Calculated properties

Formula	Case	Functional	Remark	Result
a-SiO2 (4.1 OH/nm²)	bis(cyclopentadienyl)ruthenium adsorbed on a full inhibitor layer of bis(dimethylamino)dimethylsilane (bound by SiMe2(NMe2)2 + H* → SiC4H12N* + C2H7N; 2.1 per nm²), less one molecule per cell,, 1.45 nm² cell	transition-state theory on HSE06-D3(BJ)//r2SCAN+rVV10	not checked against measurements; one patch of a glass that a learned potential made; the reference layer relaxed to a lower form; the slab has a lower form; with estimated vibrations	activation energy of non-dissociative desorption at 250 °C (Arrhenius) 0.69 eV; log10 of the rate coefficient for molecular desorption in s⁻¹ at 150 °C 8.0; log10 of the rate coefficient for molecular desorption in s⁻¹ at 250 °C 9.6; log10 of the rate coefficient for molecular desorption in s⁻¹ at 350 °C 10.7
amorphous Si3N4 surface with 4.3 NH2 nm⁻² and 4.3 NH nm⁻²	methoxo(methyl)bis(methylcyclopentadienyl)hafnium adsorbed, 1.16 nm² cell	transition-state theory on r2SCAN+rVV10	not checked against measurements; one patch of a glass that a learned potential made; the slab has a lower form	activation energy of non-dissociative desorption at 250 °C (Arrhenius) 0.93 eV; log10(ν_des / s⁻¹) for desorption of the intact molecule at 250 °C 19.7; log10 of the rate coefficient for molecular desorption in s⁻¹ at 150 °C 8.5; log10 of the rate coefficient for molecular desorption in s⁻¹ at 250 °C 10.7; log10 of the rate coefficient for molecular desorption in s⁻¹ at 350 °C 12.1; log10 of the rate coefficient for molecular desorption in s⁻¹ at 450 °C 13.1
pristine W(110)	AlCl3 adsorbed on a full inhibitor layer of aniline (bound by aniline → C6H6N* + ½ H2; 2.0 per nm²), less one molecule per cell,, 1.48 nm² cell	transition-state theory on optB88-vdW//r2SCAN+rVV10	not checked against measurements; with estimated vibrations	activation energy of non-dissociative desorption at 250 °C (Arrhenius) 2.72 eV; log10 of the rate coefficient for molecular desorption in s⁻¹ at 150 °C -15.7; log10 of the rate coefficient for molecular desorption in s⁻¹ at 250 °C -9.5; log10 of the rate coefficient for molecular desorption in s⁻¹ at 350 °C -5.3
amorphous Al2O3 with 7.2 OH per nm²	butylamine adsorbed, 1.11 nm² cell	transition-state theory on HSE06-D3(BJ)//r2SCAN+rVV10	not checked against measurements; one patch of a glass that a learned potential made; the slab has a lower form	activation energy of non-dissociative desorption at 250 °C (Arrhenius) 1.54 eV; log10 of the rate coefficient for molecular desorption in s⁻¹ at 150 °C -0.1; log10 of the rate coefficient for molecular desorption in s⁻¹ at 250 °C 3.4; log10 of the rate coefficient for molecular desorption in s⁻¹ at 350 °C 5.8; log10 of the rate coefficient for molecular desorption in s⁻¹ at 450 °C 7.5